Simulation summary

tetragonal silicon(IV) selenide [P4₂/mnm] by DFT-PBEsol -> density 4.923 g/cm^3, avg. NN distance rNN 2.415 Å, length of lattice vector a 5.909 Å, c-axis lattice parameter 3.594 Å, mean distance between the selenium site and the 3 closest atoms 2.465 Å; vs measured: SiSe2 (phase not stated): density = 3.665 g/cm³